formula  symmetry  system  functional  surface energy γ [J/m2]
Ti5Ru6Al  Immm  (001) surface, 19.3 Å film  PET-OMat-S (machine-learned potential)  2.6